Calculated properties

LaO6Y3 in Ia-3 by HSE (remark: without LO-TO splitting) → ω_max(Γ) 576 cm⁻¹